Calculated properties

PbCdSnSe3 (Cm); DFT (PBEsol); mean distance from Se to its 6 nearest neighbours: 2.954 Å
La3Se2S (Immm); DFT (PBE); mean distance from Se to its 6 nearest neighbours: 3.044 Å